DFT results

With r2SCAN meta-GGA, we obtain for half-Heusler FeTeZr a frequency of the highest phonon mode of 318 cm-1, a highest LO phonon frequency at Γ of 318 cm-1, a phonon band centre of 188 cm-1, a TD derived from the average phonon frequency of 361 K, a maximum phonon gap of 12 cm-1 and a zero-point energy of 35.0 meV/atom.

With r2SCAN meta-GGA, we obtain for Cu3GeO4 [Pmn2_1, #31] (remark: may be too low, without LO-TO splitting) a frequency of the highest phonon mode of 762 cm-1.